Calculated properties

crystal	symmetry	system	method	result
B11 TiAg	#129	-	r2SCAN meta-GGA	mean on site force constant (Ti) 151 N/m; mean on site force constant (Ag) 81 N/m
ZnTeO4	C2/c	at 600 K	r2SCAN meta-GGA	lattice thermal conductivity (a) 3.4 W/(m K); lattice thermal conductivity (b) 2.2 W/(m K); lattice thermal conductivity (c) 4.2 W/(m K)